Calculated properties

formula  space group  case  theory  remark  result
Pb2CdSe3  P-3m1  -  vdW-DF-C09  -  mean electron mass 0.22 m_e
(11-20) ordered CaCuAs0.5Sb0.5 surface  P-6m2  4.3 Å film  r2SCAN+rVV10  -  electron affinity 3.03 eV
ordered YSc1.5In1.5N4  Cmm2  C_N (next to 1 In, 3 Sc and 2 Y), 1 in 16  HSE06  doubtful  calculated widest gap near the Fermi level 1.155 eV
Ta4Co5  -  (100)-oriented slab, about 12 Å thick ({110} on the underlying cubic axes)  PBEsol  -  density of states within about 0.2 eV of the Fermi level 0.976 states/eV per atom
(1 0 0) SmCoGe surface  Pnma  3.6 Å film  MACE-MPA-0 (machine-learned potential)  -  surface energy 1.22 J/m2
Fr3K2AgSb2  R-3m  -  DD-r2SCANH  -  calculated widest gap near the Fermi level 1.647 eV; calculated gap between filled and empty levels 1.647 eV
ordered Zr0.5Ti1.5VSi3  Pm  Va_Si^0 (next to 4 Si and 8 Ti), 24-atom cell  r²SCAN  -  density of states within about 0.4 eV of the Fermi level 0.660 states/eV per atom
UB2C  R-3m  S substituting for C, 1 in 6  BEEF-vdW  -  density of states within about 0.4 eV of the Fermi level 0.927 states/eV per atom; spin polarisation near the Fermi level 40.94 %; net spin moment of the cell 10.14 μB; largest spin moment on one atom 1.888 μB
LaIrSn  P-62m  (10-10) surface, 12.9 Å film  SG4  -  density of states within about 0.2 eV of the Fermi level 0.751 states/eV per atom
TaAu5  C2/m  (100) surface, 6.0 Å film  vdW-DF3-opt1  -  work function 4.74 eV
Fe7Al2  P-3m1  -  PBEsol  -  lattice constant a 4.008 Å; lattice constant c 7.333 Å
IrCo2Ga  F-43m  Mn_Co (next to 4 Co and 4 Ir), 12.5% Mn  PBEsol+DMFT  -  largest lasting moment of a d shell in the paramagnet 3.440 μB; largest instantaneous moment of a d shell 3.634 μB